Calculated properties

Calculations on an O atom (bonded to 3 In; 2.48 Å from the defect) at an O vacancy holding two H (charge +2; as one H on metal and a hydroxyl; the missing O was bonded to 2 In and 1 Ga; nearest metals Ga at 1.8 Å, In at 2.4 Å, Zn at 2.9 Å, In at 3.0 Å and In at 3.7 Å) in amorphous phase of InGaZnO4 (270 K/ps quench) with LAK on r2SCAN geometries (remark: such values missed their lab check; a learned potential made the glass) yield a ¹⁷O quadrupole coupling C_Q (eQV_zz/h) of 4.87 MHz.
With HSE06 on r2SCAN geometries, we obtain for an O atom (bonded to 2 In and 2 Zn; 3.11 Å from the defect) at interstitial H (charge -1; as a hydroxyl; nearest metals Ga at 2.4 Å, Zn at 2.6 Å, Zn at 2.6 Å, In at 2.8 Å and Ga at 2.9 Å) in a-InGaZnO (In:Ga:Zn = 2:2:1) (remark: such values missed their lab check; a learned potential made the glass; it may ionize in a larger cell; metals trap two of the electrons, and in HSE06 such forms are almost never as stable as charge +1; the sign means little, as η is near 1) a ¹⁷O quadrupole coupling C_Q (eQV_zz/h) of 1.60 MHz.
With DFT-r2SCAN, we obtain for an O atom (bonded to 1 In and 2 Ga; 2.67 Å from the defect) at an O vacancy holding one H (charge +1; as H on metal; the missing O was bonded to 1 In and 2 Ga; nearest metals Ga at 1.7 Å, In at 2.0 Å, Ga at 2.8 Å, Ga at 2.9 Å and Ga at 3.3 Å) in amorphous In-Ga-Zn oxide (In:Ga:Zn = 2:3:1) (remark: such values missed their lab check; a learned potential made the glass; the sign means little, as η is near 1) a ¹⁷O quadrupole coupling C_Q (eQV_zz/h) of 4.44 MHz and an asymmetry parameter of the nuclear quadrupole interaction of 0.91.
Calculations on an O atom (bonded to 3 In; 3.93 Å from the defect) at interstitial H (charge +1; as a hydroxyl; nearest metals Zn at 2.3 Å, In at 2.6 Å, In at 2.7 Å, In at 2.8 Å and In at 2.9 Å) in a-InGaZnO (In:Ga:Zn = 5:1:3) with HSE06 on r2SCAN geometries (remark: such values missed their lab check; a learned potential made the glass) yield a ¹⁷O quadrupole coupling C_Q (eQV_zz/h) of 5.47 MHz.
With LAK on r2SCAN geometries, we obtain for an O atom (bonded to 2 In and 1 Zn; 3.64 Å from the defect) at interstitial H (charge +1; as a hydroxyl; nearest metals In at 2.6 Å, In at 2.7 Å, Zn at 2.9 Å, In at 2.9 Å and In at 3.1 Å) in amorphous In-Ga-Zn oxide (In:Ga:Zn = 3:1:1) (remark: such values missed their lab check; a learned potential made the glass) a ¹⁷O quadrupole coupling C_Q (eQV_zz/h) of 4.19 MHz.
With DFT-r2SCAN, we obtain for an O atom (bonded to 4 In; 3.45 Å from the defect) at an O vacancy holding one H (charge -1; as H on metal; the missing O was bonded to 3 In; nearest metals In at 1.4 Å, In at 1.9 Å, In at 2.3 Å, In at 3.1 Å and In at 3.8 Å) in non-crystalline In2O3 (remark: such values missed their lab check; a learned potential made the glass; metals trap two of the electrons, and in HSE06 such forms are almost never as stable as charge +1) a ¹⁷O quadrupole coupling C_Q (eQV_zz/h) of 3.67 MHz and an asymmetry parameter of the nuclear quadrupole interaction of 0.60.
With HSE06 on r2SCAN geometries, we obtain for an O atom (bonded to 1 In and 3 Zn; 3.00 Å from the defect) at an O vacancy holding two H (charge +2; as one H on metal and a hydroxyl; the missing O was bonded to 1 In, 1 Ga and 2 Zn; nearest metals Ga at 1.8 Å, Zn at 2.1 Å, In at 2.5 Å, Zn at 2.9 Å and Zn at 3.5 Å) in a-InGaZnO (In:Ga:Zn = 4:2:3) (remark: such values missed their lab check; a learned potential made the glass) a ¹⁷O quadrupole coupling C_Q (eQV_zz/h) of 1.94 MHz.
With HSE06 on r2SCAN geometries, we obtain for an O atom (bonded to 1 In and 3 Ga; 3.56 Å from the defect) at interstitial H (charge +1; as a hydroxyl; nearest metals Ga at 2.4 Å, In at 2.7 Å, Ga at 3.0 Å, Ga at 3.0 Å and In at 3.1 Å) in amorphous In-Ga-O with In:Ga = 1:1 (remark: such values missed their lab check; a learned potential made the glass) a ¹⁷O quadrupole coupling C_Q (eQV_zz/h) of -3.01 MHz.
With LAK on r2SCAN geometries, we obtain for an O atom (bonded to 1 In and 3 Zn; 3.34 Å from the defect) at interstitial H (charge -1; as H on metal; nearest metals In at 1.9 Å, Zn at 1.9 Å, Zn at 3.0 Å, In at 3.1 Å and In at 3.3 Å) in a-InGaZnO (In:Ga:Zn = 5:1:6) (remark: such values missed their lab check; a learned potential made the glass; usually not the lowest form at this charge) a ¹⁷O quadrupole coupling C_Q (eQV_zz/h) of 3.05 MHz.
Calculations on an O atom (bonded to 1 In, 1 Ga and 1 Zn; 3.94 Å from the defect) at interstitial H (charge -1; as a hydroxyl; nearest metals Zn at 2.2 Å, Ga at 2.5 Å, Ga at 2.7 Å, In at 2.8 Å and Ga at 3.0 Å) in a-InGaZnO (In:Ga:Zn = 1:3:2) with LAK on r2SCAN geometries (remark: such values missed their lab check; a learned potential made the glass; it may ionize in a larger cell; metals trap two of the electrons, and in HSE06 such forms are almost never as stable as charge +1; includes a lasting rearrangement of the glass) yield a ¹⁷O quadrupole coupling C_Q (eQV_zz/h) of 3.51 MHz.
Calculations on an O atom (bonded to 3 In; to 3 In and 1 Zn without the defect; 2.76 Å from the defect) at an O vacancy holding one H (charge +1; as H on metal; the missing O was bonded to 3 In; nearest metals In at 2.0 Å, In at 2.3 Å, In at 2.4 Å, In at 3.1 Å and In at 3.6 Å) in amorphous In-Ga-Zn oxide (In:Ga:Zn = 10:1:1) with LAK on r2SCAN geometries (remark: such values missed their lab check; a learned potential made the glass) yield a ¹⁷O quadrupole coupling C_Q (eQV_zz/h) of 3.19 MHz.
With HSE06 on r2SCAN geometries, we obtain for an O atom (bonded to 3 Zn at 1.83 to 1.92 Å) in a-InGaZnO (In:Ga:Zn = 1:1:2) (non-defective cell, melt-quench realization 1) (remark: such values missed their lab check; a learned potential made the glass) a ¹⁷O quadrupole coupling C_Q (eQV_zz/h) of 4.73 MHz.
With DFT-r2SCAN, we obtain for an O atom (bonded to 1 In, 1 Ga and 1 Zn; 2.71 Å from the defect) at an O vacancy holding two H (charge +2; as one H on metal and a hydroxyl; the missing O was bonded to 2 In, 1 Ga and 1 Zn; nearest metals Zn at 1.9 Å, In at 2.2 Å, Ga at 2.4 Å, In at 2.6 Å and Zn at 3.2 Å) in amorphous In-Ga-Zn oxide (In:Ga:Zn = 2:1:2) (remark: such values missed their lab check; a learned potential made the glass) a ¹⁷O quadrupole coupling C_Q (eQV_zz/h) of 4.24 MHz and an asymmetry parameter of the nuclear quadrupole interaction of 0.47.
Calculations on an O atom (bonded to 1 In and 2 Ga at 1.89 to 2.18 Å) in amorphous In-Ga-O with In:Ga = 2:1 (non-defective cell, melt-quench realization 1) with r2SCAN with semicore states (remark: such values missed their lab check; a learned potential made the glass) yield a ¹⁷O quadrupole coupling C_Q (eQV_zz/h) of 5.82 MHz.
Calculations on an O atom (bonded to 2 In and 1 Ga; 3.11 Å from the defect) at interstitial H (charge -1; as H on metal; nearest metals In at 1.7 Å, Ga at 2.9 Å, In at 3.0 Å, In at 3.4 Å and In at 3.4 Å) in a-InGaZnO (In:Ga:Zn = 3:1:2) with HSE06 on r2SCAN geometries (remark: such values missed their lab check; a learned potential made the glass; usually not the lowest form at this charge) yield a ¹⁷O quadrupole coupling C_Q (eQV_zz/h) of 4.87 MHz.
Calculations on an O atom (bonded to 3 In and 1 Ga; 2.59 Å from the defect) at an O vacancy holding one H (charge -1; as H on metal; the missing O was bonded to 1 In, 2 Ga and 1 Zn; nearest metals Ga at 1.8 Å, In at 2.0 Å, In at 2.2 Å, Zn at 2.5 Å and In at 3.2 Å) in a-InGaZnO (In:Ga:Zn = 1:2:1) with LAK on r2SCAN geometries (remark: such values missed their lab check; a learned potential made the glass; the structure isn't a minimum in HSE06; metals trap two of the electrons, and in HSE06 such forms are almost never as stable as charge +1) yield a ¹⁷O quadrupole coupling C_Q (eQV_zz/h) of 1.64 MHz.
Calculations on an O atom (bonded to 2 Ga and 2 Zn; 3.67 Å from the defect) at interstitial H (charge -1; as a hydroxyl; nearest metals Ga at 2.4 Å, Ga at 2.6 Å, Ga at 2.6 Å, Ga at 2.8 Å and Zn at 2.8 Å) in amorphous Ga-Zn-O with Ga:Zn = 5:1 with LAK on r2SCAN geometries (remark: such values missed their lab check; a learned potential made the glass; it may ionize in a larger cell; metals trap two of the electrons, and in HSE06 such forms are almost never as stable as charge +1; includes a lasting rearrangement of the glass) yield a ¹⁷O quadrupole coupling C_Q (eQV_zz/h) of 2.79 MHz.
Calculations on an O atom (bonded to 3 In; 2.68 Å from the defect) at an O vacancy (charge 0; the missing O was bonded to 3 In; nearest metals In at 1.5 Å, In at 1.9 Å, In at 2.9 Å, In at 3.5 Å and In at 3.7 Å) in a-InGaZnO (In:Ga:Zn = 4:1:1) with LAK on r2SCAN geometries (remark: such values missed their lab check; a learned potential made the glass; the structure isn't a minimum in HSE06) yield a ¹⁷O quadrupole coupling C_Q (eQV_zz/h) of 4.15 MHz.
Calculations on an O atom (bonded to 2 In and 2 Zn at 1.94 to 2.24 Å) in amorphous In-Zn-O with In:Zn = 1:1 (non-defective cell, melt-quench realization 1) with HSE06 on r2SCAN geometries (remark: such values missed their lab check; a learned potential made the glass) yield a ¹⁷O quadrupole coupling C_Q (eQV_zz/h) of 1.90 MHz.
With LAK on r2SCAN geometries, we obtain for an O atom (bonded to 2 In and 1 Ga; 2.77 Å from the defect) at interstitial H (charge -1; as H on metal; nearest metals In at 1.9 Å, In at 2.0 Å, In at 3.2 Å, In at 3.4 Å and In at 3.5 Å) in amorphous In-Ga-O with In:Ga = 3:1 (remark: such values missed their lab check; a learned potential made the glass; usually not the lowest form at this charge) a ¹⁷O quadrupole coupling C_Q (eQV_zz/h) of 4.05 MHz.
Calculations on an O atom (neighbours Zn at 1.90 Å (which has 3 O), Zn at 1.92 Å (3 O), Zn at 1.97 Å (4 O), Zn at 2.08 Å (4 O); 2.61 Å from the defect) at an O vacancy (charge +2; the missing O was bonded to 1 Ga and 3 Zn; nearest metals Zn at 2.3 Å, Zn at 2.4 Å, Ga at 2.7 Å, Zn at 2.7 Å and Zn at 3.2 Å) in amorphous Ga-Zn-O with Ga:Zn = 1:5 with DFT-r2SCAN (remark: such values missed their lab check; a learned potential made the glass) yield a ¹⁷O quadrupole coupling C_Q (eQV_zz/h) of 2.20 MHz and an asymmetry parameter of the nuclear quadrupole interaction of 0.80.
With LAK on r2SCAN geometries, we obtain for an O atom (bonded to 1 In and 2 Zn at 1.89 to 2.10 Å) in amorphous In-Ga-Zn oxide (In:Ga:Zn = 1:3:6) (defect-free, quenched sample 3) (remark: such values missed their lab check; a learned potential made the glass) a ¹⁷O quadrupole coupling C_Q (eQV_zz/h) of 2.36 MHz.